Simulation summary

wurtzite GaN with Sb on 16.7% of the cation sites, stress-free, one quasi-random Ga40Sb8N48 cell by r2SCAN+rVV10 => effective coordination number of Ga 4.0, mean bond length of Ga 1.960 Å, effective coordination number of Sb 3.5, mean bond length of Sb 2.157 Å, effective coordination number of N 3.8, mean bond length of N 1.974 Å
layered hexagonal (held flat) GaN with B on 4.17% of the cation sites, clamped to the wurtzite phase's (0001) plane at +3% biaxial strain, one quasi-random Ga46B2N48 cell by r2SCAN+rVV10 => effective coordination number of Ga 3.4, mean bond length of Ga 1.913 Å, effective coordination number of B 3.0, mean bond length of B 1.518 Å, effective coordination number of N 3.1, mean bond length of N 1.863 Å
wurtzite-type GaN doped with beryllium on 4.17% of the cation sites and oxygen on 4.17% of the anion sites, unstressed, disorder represented by a single Ga46Be2N46O2 quasirandom cell by r2SCAN+rVV10 => effective coordination number of Ga 4.0, mean bond length of Ga 1.940 Å, effective coordination number of Be 3.1, mean bond length of Be 1.744 Å, effective coordination number of N 4.0, mean bond length of N 1.929 Å
Zn/Ti co-substituted wurtzite GaN with cation-site fractions of 8.33% Zn and 8.33% Ti, (0001) thin film under 0% biaxial strain, one quasirandom Ga40Zn4Ti4N48 supercell by r2SCAN+rVV10 => effective coordination number of Ga 4.0, mean bond length of Ga 1.944 Å, effective coordination number of Zn 4.0, mean bond length of Zn 2.022 Å, effective coordination number of Ti 4.0, mean bond length of Ti 1.927 Å
Gd-substituted Ga0.75Sc0.25N in the rocksalt structure (Gd cation-site fraction 2.08%), unstressed, disorder represented by a single Ga35Sc12GdN48 quasirandom cell by r2SCAN+rVV10 => effective coordination number of Ga 5.9, mean bond length of Ga 2.129 Å, effective coordination number of Sc 5.9, mean bond length of Sc 2.195 Å, effective coordination number of Gd 5.9, mean bond length of Gd 2.290 Å
wurtzite GaN doped with 50% Sc on the cation sites, with the dopants aligned in continuous columns along the c axis, Ga24Sc24N48 periodic cell, no epitaxial constraint, relaxed lattice by r2SCAN+rVV10 => effective coordination number of Ga 4.0, mean bond length of Ga 1.961 Å, effective coordination number of Sc 4.0, mean bond length of Sc 2.089 Å, effective coordination number of N 3.9, mean bond length of N 2.016 Å
monoclinic (P21/c) ZrO2 with Ga on 12.5% of the cation sites and compensating vacancies on 3.12% of the O sites, clamped to the polar phase's (001) plane at -2% biaxial strain, in its own lowest orientation, one quasi-random Zr28Ga4O62 cell by r2SCAN+rVV10 => effective coordination number of Ga 5.5, mean bond length of Ga 1.977 Å, effective coordination number of Zr 6.4, mean bond length of Zr 2.118 Å, effective coordination number of O 3.3, mean bond length of O 2.097 Å
wurtzite GaN with Sc on 41.7% of the cation sites, stress-free, one quasi-random Ga28Sc20N48 cell by r2SCAN+rVV10 => effective coordination number of Ga 4.0, mean bond length of Ga 1.965 Å, effective coordination number of Sc 4.0, mean bond length of Sc 2.078 Å, effective coordination number of N 3.9, mean bond length of N 2.004 Å
gallium-doped tetragonal Hf0.5Zr0.5O2 (space group P42/nmc) with Ga on 12.5% of its cation sites and compensating vacancies on 3.12% of its O sites, epitaxial constraint: polar phase (111), biaxial strain 0%, orientation of lowest energy for this phase, 1 SQS, Hf14Zr14Ga4O62 by r2SCAN+rVV10 (remark: the tetragonal cell is distorted, and is tetragonal only on average) => effective coordination number of Ga 4.3, mean bond length of Ga 1.903 Å, effective coordination number of Hf 6.4, mean bond length of Hf 2.123 Å, effective coordination number of Zr 6.7, mean bond length of Zr 2.154 Å
Ca/Ti co-substituted wurtzite GaN with cation-site fractions of 8.33% Ca and 8.33% Ti, (0001) thin film under +2% biaxial strain, one quasirandom Ga40Ca4Ti4N48 supercell by r2SCAN+rVV10 => effective coordination number of Ga 3.9, mean bond length of Ga 1.966 Å, effective coordination number of Ca 4.0, mean bond length of Ca 2.279 Å, effective coordination number of Ti 3.9, mean bond length of Ti 1.955 Å
Sc-doped wurtzite GaN with Sc on 25% of cation sites, (0001) thin film under -2% biaxial strain, one quasirandom Ga36Sc12N48 supercell by r2SCAN+rVV10 => effective coordination number of Ga 4.0, mean bond length of Ga 1.939 Å, effective coordination number of Sc 4.0, mean bond length of Sc 2.057 Å, effective coordination number of N 3.9, mean bond length of N 1.962 Å
zinc blende GaN with Sr on 8.33% of the cation sites and Ti on 8.33% of the cation sites, stress-free, one quasi-random Ga40Sr4Ti4N48 cell by r2SCAN+rVV10 => effective coordination number of Ga 4.0, mean bond length of Ga 1.955 Å, effective coordination number of Ti 3.9, mean bond length of Ti 1.928 Å, effective coordination number of Sr 4.0, mean bond length of Sr 2.374 Å
Ga-substituted Al0.67Sc0.33N in the rocksalt structure (Ga cation-site fraction 50%), unstressed, disorder represented by a single Ga24Sc16Al8N48 quasirandom cell by r2SCAN+rVV10 => effective coordination number of Ga 5.9, mean bond length of Ga 2.127 Å, effective coordination number of Sc 5.9, mean bond length of Sc 2.187 Å, effective coordination number of Al 5.9, mean bond length of Al 2.081 Å
Ge-doped rocksalt GaN with Ge on 18.8% of cation sites and charge-compensating cation vacancies on 6.25%, unstressed, disorder represented by a single Ga36Ge9N48 quasirandom cell by r2SCAN+rVV10 => effective coordination number of Ga 5.8, mean bond length of Ga 2.093 Å, effective coordination number of Ge 5.5, mean bond length of Ge 1.995 Å, effective coordination number of N 5.4, mean bond length of N 2.071 Å
Zn/Hf co-substituted wurtzite GaN with cation-site fractions of 16.7% Zn and 16.7% Hf, unstressed, disorder represented by a single Ga32Zn8Hf8N48 quasirandom cell by r2SCAN+rVV10 => effective coordination number of Ga 3.9, mean bond length of Ga 1.951 Å, effective coordination number of Zn 3.9, mean bond length of Zn 2.034 Å, effective coordination number of Hf 4.0, mean bond length of Hf 2.043 Å
Zn/Ti co-substituted wurtzite GaN with cation-site fractions of 4.17% Zn and 4.17% Ti, unstressed, disorder represented by a single Ga44Zn2Ti2N48 quasirandom cell by r2SCAN+rVV10 => effective coordination number of Ga 4.0, mean bond length of Ga 1.944 Å, effective coordination number of Zn 4.0, mean bond length of Zn 2.020 Å, effective coordination number of Ti 4.0, mean bond length of Ti 1.926 Å
Ga-substituted m-phase ZrO2 (P21/c) with a Ga cation fraction of 6.25% and a compensating O-vacancy fraction of 1.56%, epitaxial constraint: polar phase (111), biaxial strain +2%, orientation of lowest energy for this phase, 1 SQS, Zr30Ga2O63 by r2SCAN+rVV10 => effective coordination number of Ga 5.1, mean bond length of Ga 1.991 Å, effective coordination number of Zr 6.6, mean bond length of Zr 2.135 Å, effective coordination number of O 3.3, mean bond length of O 2.123 Å
wurtzite GaN with Zn on 25% of the cation sites and Si on 25% of the cation sites, stress-free, one quasi-random Ga24Zn12Si12N48 cell by r2SCAN+rVV10 => effective coordination number of Ga 3.9, mean bond length of Ga 1.933 Å, effective coordination number of Zn 3.9, mean bond length of Zn 2.007 Å, effective coordination number of Si 3.8, mean bond length of Si 1.761 Å
wurtzite Al0.75Sc0.25N with Ga on 50% of the cation sites, stress-free, one quasi-random Ga24Sc12Al12N48 cell by r2SCAN+rVV10 => effective coordination number of Ga 4.0, mean bond length of Ga 1.955 Å, effective coordination number of Al 4.0, mean bond length of Al 1.901 Å, effective coordination number of Sc 4.0, mean bond length of Sc 2.074 Å
rock salt Ga0.75Sc0.25N with compensating vacancies on 4.17% of the cation sites and compensating vacancies on 4.17% of the N sites, unstressed, disorder represented by a single Ga34Sc12N46 quasirandom cell by r2SCAN+rVV10 => effective coordination number of Ga 5.1, mean bond length of Ga 2.072 Å, effective coordination number of Sc 5.8, mean bond length of Sc 2.199 Å, effective coordination number of N 5.2, mean bond length of N 2.102 Å
zb-GaN:In with In on 25% of cation sites, unstressed, disorder represented by a single Ga36In12N48 quasirandom cell by r2SCAN+rVV10 => effective coordination number of Ga 4.0, mean bond length of Ga 1.957 Å, effective coordination number of In 4.0, mean bond length of In 2.126 Å, effective coordination number of N 3.8, mean bond length of N 1.984 Å
Yb-substituted GaN in the rocksalt structure (Yb cation-site fraction 25%), unstressed, disorder represented by a single Ga36Yb12N48 quasirandom cell by r2SCAN+rVV10 => effective coordination number of Ga 5.1, mean bond length of Ga 2.098 Å, effective coordination number of Yb 5.8, mean bond length of Yb 2.299 Å, effective coordination number of N 5.1, mean bond length of N 2.136 Å
Be/Si co-substituted wurtzite GaN with cation-site fractions of 25% Be and 25% Si, unstressed, disorder represented by a single Ga24Be12Si12N48 quasirandom cell by r2SCAN+rVV10 => effective coordination number of Ga 3.9, mean bond length of Ga 1.922 Å, effective coordination number of Be 3.7, mean bond length of Be 1.781 Å, effective coordination number of Si 3.9, mean bond length of Si 1.759 Å
Mg/Ti co-substituted wurtzite GaN with cation-site fractions of 16.7% Mg and 16.7% Ti, (0001) thin film under 0% biaxial strain, one quasirandom Ga32Mg8Ti8N48 supercell by r2SCAN+rVV10 => effective coordination number of Ga 3.9, mean bond length of Ga 1.947 Å, effective coordination number of Mg 3.9, mean bond length of Mg 2.053 Å, effective coordination number of Ti 3.9, mean bond length of Ti 1.924 Å
layered hexagonal GaN alloyed with Sc (8.33% of the cation sublattice), flat layers imposed, film constrained in plane to the (0001) net of the wurtzite phase, equibiaxial strain -1%, alloy modeled by one Ga44Sc4N48 SQS by r2SCAN+rVV10 => effective coordination number of Ga 3.0, mean bond length of Ga 1.826 Å, effective coordination number of Sc 4.1, mean bond length of Sc 2.032 Å, effective coordination number of N 3.0, mean bond length of N 1.836 Å
polar Pca2₁ phase of Hf0.5Zr0.5O2 with 6.25 cat.% Ga and compensating vacancies on 1.56% of O sites, epitaxial constraint: polar phase (001), biaxial strain +3%, orientation of lowest energy for this phase, 1 SQS, Hf15Zr15Ga2O63 by r2SCAN+rVV10 => effective coordination number of Ga 4.9, mean bond length of Ga 1.968 Å, effective coordination number of Hf 6.3, mean bond length of Hf 2.128 Å, effective coordination number of Zr 6.3, mean bond length of Zr 2.142 Å